With LDA, we obtain for a hydrogen-on-oxygen substitution (HO) (6-fold site) in A-type Y$_2$O$_3$ in P$\bar{3}$m1, No. 164 (5.56% H doping) (remark: doubtful) a net spin magnetic moment per cell of 0.000 μ_B and a maximum local spin moment of 0.000 μ_B.
With PET-OMat-S (machine-learned potential), we obtain for the (010) surface of IrNi5 in Amm2 (7.6 Å film) a specific surface energy of 2.35 J m⁻².
Calculations on PdSnSe$_3$ in C2/m, No. 12 with HSE06 yield a calculated largest energy gap near the Fermi level of 1.446 eV and a calculated electronic gap between occupied and empty levels of 1.446 eV.
Calculations on a (1 1 0)-oriented surface of tetragonal CeC$_2$ in I4/mmm, No. 139 (7.9 Å slab) with MS1 yield a workfunction of 2.52 eV. Experiment gives CeC2 (I4/mmm) a work function of 2.49 eV.
With r2SCAN, we obtain for Cd$_3$AlGa$_2$Bi$_3$Te$_3$ in Cm, No. 8 a Voigt–Reuss–Hill shear modulus of 19.32 GPa, a Young's modulus (Voigt–Reuss–Hill average) of 50.11 GPa, an alloy formation enthalpy from the R3m parent compounds CdAlBiTe and CdGaBiTe of 1.316 meV/atom, a Poisson's ratio (Voigt–Reuss–Hill average) of 0.297, a longitudinal wave speed c$_L$ in a polycrystal of 3.275 km/s and a transverse elastic wave velocity in the polycrystal of 1.761 km/s.
With PBEsol, we obtain for an indium-on-silicon substitution (In$_\text{Si}$) (next to 4 Ni) in VNiSi in P3m1, No. 156 (on 1 of 12 sublattice sites) an electronic density of states near the Fermi level (within about 0.4 eV) of 0.716 states/eV per atom and a near-E$_F$ spin polarization of -2.43 %.
With r2SCAN, we obtain for a chromium-on-indium substitution (CrIn) in delafossite AgInO$_2$ (on 1 of 7 sublattice sites) a substitution energy of -1.38 eV.
With HSE06, we obtain for Hg substituting for In (site 4 of 4) in Ca2LaIn9 in P4/mmm (1 in 18) an electronic density of states near the Fermi level (within about 0.4 eV) of 0.419 states/eV per atom.
With r2SCAN, we obtain for a phosphorus-on-tellurium substitution (PTe) in Rb$_2$ZnTe$_2$ in Ibam, No. 72 (on 1 of 12 sublattice sites) a net spin magnetic moment per cell of 1 μ_B and a maximum local spin moment of 0.448 μ_B.
With PBEsol, we obtain for Sc$_3$AsSe$_2$ in C2/m, No. 12 a bulk modulus K of 90 GPa.
With r2SCAN, we obtain for a neutral vacancy on the arsenic sublattice (VAs) (site 4 of 6) in InAl$_2$As$_3$ in P1, No. 1 (24-atom supercell, referenced to the pure elements) a formation energy E$_f$ of 2.97 eV.
With r2SCAN, we obtain for Sb substituting for Al in double perovskite Sr2AlTaO6 in Fm-3m (1 in 4) a unit cell dimension a of 7.907 Å, a mean distance between the dopant and its 6 nearest neighbours of 2.143 Å and a lattice volume change on a per-atom basis of 4.386 %.